HSE06 on r²SCAN geometries gives an O atom (bonded to 1 In and 2 Ga at 1.88 to 2.17 Å) in amorphous InGaZnO_x (In/Ga/Zn molar ratio 3/1/1) (quenched structure 5, no defects) (remark: such values missed their lab check; a learned potential made the glass) a ¹⁷O QCC (C_Q) of 5.67 MHz.
r²SCAN + transition-state theory with a kT/h prefactor gives a Si dangling bond back-bonded to three O atoms near the Si(001)/SiO2 interface, model 3 (3.6 Å into the amorphous SiO2 from interface 2, total charge 0, reaction: Si-H + NH3 → Si-NH2 + H2) (remark: one path at one site in one model; the products have a lower arrangement; not checked against measurements) a log10 of the ZPE-corrected reverse rate constant in s⁻¹ at 125 °C of -8.5 and a log10 of the ZPE-corrected reverse rate constant in s⁻¹ at 400 °C of 0.5.
HSE06 ΔSCF on r²SCAN+rVV10 geometries gives a C atom (in C5CrO5; bonded to O and Cr; C-O 1.14 Å, C-Cr 1.93 Å; one of 4 alike) of the adsorbed product of the step Cr(CO)6 → Cr(CO)5* + CO on (-111)-oriented monoclinic HfO2 after surface hydroxylation (2.3 × 10¹⁴ terminal and 2.3 × 10¹⁴ bridging OH groups/cm²) (surface concentration Γ = 0.76 nm⁻²) (remark: not checked against measurements; the product may have lower forms; less sure, as electrons probably drifted into a level that the hole pulls down) a C 1s binding energy shift relative to C bonded to O and Cr in gas-phase Cr(CO)6 of -1.10 eV.
PBEsol ΔSCF on r²SCAN+rVV10 geometries predicts that a surface P atom (bonded to In, and to F and Cl of the adsorbate; 1.8 Å above the adsorbate-free surface's top heavy atom) beside reacted ClF3 (split into Cl (on In and P), 2 × F (on In) and F (on P)) on bare, unpassivated (110) InP (surface concentration Γ = 0.68 nm⁻²) (remark: its lab check passed, but had no case like this; other products may be lower; less sure, as electrons probably drifted into a level that the hole pulls down) has a P 2p3/2 binding energy (referenced to the vacuum level of the adsorbate-free surface, calibrated to one measured line) of 136.50 eV and a P 2p3/2 relative binding energy (substrate line set to zero) of 2.99 eV.
binary-encounter-Bethe (BEB) theory on Hartree-Fock orbitals with an ωB97M-V threshold predicts that gaseous As(NEt2)2(OH) (name: bis(diethylamino)(hydroxy)arsine) (remark: not checked against measurements) has a k_ion (Maxwellian electrons, kBT = 2 eV) of 8e-16 m³/s, a k_ion (Maxwellian electrons, kBT = 3 eV) of 5.6e-15 m³/s, a k_ion (Maxwellian electrons, kBT = 5 eV) of 3.6e-14 m³/s and a k_ion (Maxwellian electrons, kBT = 10 eV) of 1.9e-13 m³/s.
ωB97M-V//ωB97X-D3(BJ) predicts that the gas-phase dissociative electron attachment e⁻ + CoCp(SMe2) → Co(SMe2)⁻ (rearranged) + Cp (remark: not checked against measurements) has a thermochemical threshold Eth(0 K) of 1.96 eV.
binary-encounter-Bethe (BEB) theory on G0W0 levels//ωB97X-D3(BJ) predicts that gaseous IF4 (name: iodine tetrafluoride) (remark: not checked against measurements) has a total electron ionization cross section at 100 eV of 8.77 Å², a total electron ionization cross section at 200 eV of 7.91 Å², a total electron ionization cross section at 500 eV of 5.16 Å² and a total electron ionization cross section at 1000 eV of 3.26 Å².
DFT-r2SCAN gives the Mn-H pair (Mn on Ru's site and interstitial H) in Ru in P63/mmc (96-site supercell, 4.48 Å apart, sharing 1 host neighbour, H beside 6 Ru) a relaxation volume difference ΔΩ_rel (pair minus sum of isolated defects) of -0.2 Å^3, a largest displacement among the host lattice atoms of 0.05 angstrom, a net Bader charge of manganese of 0.68 e, a minimum Mn-Ru distance of 2.61 angstrom, an off-center displacement of Mn of 0.01 angstrom and a net Bader charge of hydrogen of -0.20 e.
DFT-HSE06 gives Li on Ga's site next to Zr on Ga's site in beta-Ga2O3 in C2/m (charge 0, spin 1/2, on the Ga site with 4 O at a mean 1.84 Å and the Ga site with 6 O at a mean 2.00 Å, about C1 symmetry, nucleus: Ga with 6 O at 1.92 to 2.07 Å, 2.0 Å from the atom with the most spin) a spin density integrated over the atom's Voronoi cell of -0.006 electrons, a s-projected spin magnetization within the atom's PAW sphere of -0.003 electrons and a p-projected spin magnetization within the atom's PAW sphere of -0.006 electrons.
RPBE on r²SCAN geometries predicts that Al-site Sc (Sc_Al) in AlMo3 in Pm-3n, cubic (remark: not checked against measurements) has a solution energy of Sc relative to bulk Sc and bulk Al of 1.75 eV.
RPBE on r²SCAN geometries gives vacancy-mediated vanadium diffusion in N3Nb4 in I4/mmm, tetragonal (Nb-substitutional, in a pair with V_Nb, rich limits at Δμi = 0 or zero vacancy formation energy, whichever is reached first, without other compounds) (remark: the same calculation in r2SCAN missed its lab check; diffusion in real samples may be far faster) an activation energy of diffusion with equilibrium vacancies, Nb-rich of 4.42 eV and an activation energy of diffusion with equilibrium vacancies, N-rich of 3.05 eV.
r²SCAN+rVV10 predicts that the reaction Mg* + 2 F* + 2 SiCl4(g) → Mg vacancy + MgCl2(g) + 2 SiFCl3(g) at a top Mg atom (originally bonded to 3 O and 3 F) on fluorinated MgO(111), with 13.1 F per nm² (1.22 nm² surface cell) (remark: this method missed its lab check on which materials etch) has an overall energy of reaction per atom etched of 5.65 eV.